formula & case & functional & remark & activation barrier (from the adsorbed state) [eV] & transition-state energy (relative to the separated reactants) [eV] & reverse barrier (from the adsorbed products) [eV] & overall barrier (largest rise from any state to a later one, desorption included) [eV] \\
\hline
α-cristobalite SiO2(101) with 4.9 single silanols per nm² & reaction O-AlMeCl* + H2O + H2O → O-AlCl(OH)* + CH4 + H2O (co-reactant's ligand exchange; following O-H* + AlMe2Cl → O-AlMeCl* + CH4; the grafted Al is bonded to one O and one OH of the surface), 1.63 nm² cell & HSE06-D3(BJ)//r²SCAN+rVV10 & r2SCAN+rVV10 missed its lab check on barriers & 1.08 & -0.62 & 1.77 & 1.71 \\